Simulation summary

Task: estimate the DFT-HSE06 result for a Cu-on-Al substitution in Ga3AlP4 in P-43m, cubic (chemically ordered alloy).
Answer: distance from the Cu atom to its nearest neighbour, P (charge 0) 2.28 Å, displacement of the Cu atom from the lattice site (charge 0) 0.09 Å, distance from the Cu atom to its nearest neighbour, P (charge -1) 2.30 Å, displacement of the Cu atom from the lattice site (charge -1) 0.01 Å, distance from the Cu atom to its nearest neighbour, P (charge -2) 2.28 Å and displacement of the Cu atom from the lattice site (charge -2) 0.01 Å